DFT results

r²SCAN+rVV10 run on tetragonal Pt2Si(112) covered by rhombohedral PdCoO2(01-12) finished: work of separation = 1.89 J/m², shortest distance across = 1.73 Å, contact potential = -0.262 eV
r²SCAN+rVV10 run on baddeleyite-structured ZrO2(−111) covered by Ni(001) (remark: this method failed a lab check: a work of adhesion's change between two substrates) finished: work of separation = 1.63 J/m², work of adhesion (at most twice the metal's surface energy) = 1.63 J/m², contact angle = 116 degrees; vs measured: Ni on ZrO2: work of adhesion 0.9 J/m² (liquid metal)